According to PET-OMat-S (machine-learned potential), CuAl2-type FeGe₂ (uniaxial [001] strain of -0.75%) has a V/N of 14.5 Å^3/atom. At the MACE-MPA-0 (machine-learned potential) level, NbHf₂Ge₂ in P4/mbm shows a V/N of 17.9 Å^3/atom. At the hybrid DFT (HSE06) level, NiTi₄Hf₂Sb in Pm ((100) plane strained biaxially by -1.6%) shows a V/N of 17.2 Å^3/atom. According to DFT (PBEsol), Sc₈Ge₄N in R3̄m (under 5 GPa) has a V/N of 18.2 Å^3/atom. At the r²SCAN+D3(BJ) level, PtTa2Te6 in P-1 shows a V/N of 27.1 Å^3/atom. At the rev-vdW-DF2 level, Hf₂WSSe₅ in Cm shows a V/N of 22.4 Å^3/atom. At the SevenNet-l3i5 (machine-learned potential) level, VAg₃NaTe₄ in P4̄3m shows a V/N of 32.5 Å^3/atom. According to DFT (PBEsol), In2AlGa5P6Bi2 in Pm has a V/N of 24.1 Å^3/atom. At the DFT (r2SCAN) level, Sn₅Pt₂ in R3̄m shows a V/N of 23.8 Å^3/atom. According to SevenNet-l3i5+D3(BJ) (machine-learned potential), Al₃In₂P₅ in R3m ((101̄0) plane strained biaxially by +1.5%) has a V/N of 22.5 Å^3/atom. According to DFT (PBEsol), Cd2Mg2SeTe3 in P3m1 has a V/N of 32.0 Å^3/atom. At the DFT (r2SCAN) level, NiTaP in Pnma shows a V/N of 12.8 Å^3/atom. According to DFT (PBEsol), GaIn₂SbN₄ in Amm2 has a V/N of 14.6 Å^3/atom. According to DFT (PBEsol), SnTaBa₂O₆ in P4/mmm has a V/N of 14.4 Å^3/atom. At the PET-OMat-S+D3(BJ) (machine-learned potential) level, GaPd₂Ti₂Sb in Ama2 shows a V/N of 18.2 Å^3/atom. At the DFT (r2SCAN) level, In₅N₃As₂ in C2 shows a V/N of 19.8 Å^3/atom.